Computed values

| formula | space group | functional | shear modulus [GPa] | Young's modulus [GPa] |
|---|---|---|---|---|
| SrSc₁₈Hf₅N₂₄ | I4/mmm | r2SCAN | 171 | 407 |
| Ir₆O | P3̄m1 | r2SCAN | 76 | 211 |
| GeOsSe | P2₁/c | r2SCAN+rVV10 | 115 | 277 |
| Ta3WNi2N | Fd-3m | PBEsol | 139 | 358 |